At the DFT (PBEsol) level, Ag$_2$HgGeTe$_4$ (I$\bar{4}$2m, #121) ((100) plane strained biaxially by +0.5%) shows a volume of 31.4 Å³/atom. According to Hartree-Fock+SOC, Hg$_5$Se$_3$Te$_2$ (R3m, #160) has a volume of 33.6 Å³/atom.